First-principles data

Mn4Co3 (R-3, No. 148) by DFT (r2SCAN) => calculated energy band gap 0.0 eV